DFT results

amorphous SiO2/HfO2 with an oxide layer of 50% Mo and 50% V was studied in r2SCAN (remark: a learned potential made the glass), where its energy per cation from its crystalline oxide equals -0.194 eV.